Computed values

With TASK, we obtain for Mg2WPd9 in P4/mmm a calculated band-gap energy of 0.0 eV.
Calculations on a (1 0 0)-oriented surface of RuIrCu in P4/nmm, No. 129 (10.7 Å thick film) with DFT-PBEsol yield a D(E) averaged from about 0.2 eV below to about 0.2 eV above E$_{F}$ of 0.939 states/eV per atom.
Calculations on the (110) surface of Fe4Rh5Zn in P4/mmm (6.3 Å film) with DFT-r2SCAN yield a net magnetization of 1.8 Bohr magnetons per atom.
Calculations on Bi$_{2}$In$_{2}$Te$_{5}$S in Pm, No. 6 with HSE06+D3(BJ) (remark: doubtful) yield a conduction-band effective mass of 0.17 m0.
Calculations on Ga$_{7}$AlSe$_{5}$S$_{3}$ in P3m1, No. 156 with r2SCAN+D3(BJ) yield a cell parameter a of 3.688 Å and a c-axis length of 31.84 Å.
Calculations on Hf$_{2}$TiTe$_{6}$ in P-3m1, No. 164 with DFT-r2SCAN yield a D(E) averaged from about 0.4 eV below to about 0.4 eV above E$_{F}$ of 0.314 states/eV per atom.
With HISS, we obtain for the (100) surface of Fe8Co2Si in C2/m (6.9 Å film) a net magnetization of 2.5 Bohr magnetons per atom.
With DFT-HSE06, we obtain for neutral vanadium on the Nb site (site 1 of 2) in Ta$_{4}$Nb$_{3}$VC$_{8}$ in P2/m, No. 10 (32-site supercell, all Δμ = 0 relative to the elemental phases) (remark: doubtful: it includes the strain energy of another functional's geometry) an E$_{form}$ of 0.8 eV.